First-principles data

rSCAN gives monoclinic Pb5CdS4Se2 [C2/m] (remark: doubtful: it includes the strain energy of another functional's geometry) an enthalpy of formation of -0.65 eV/atom.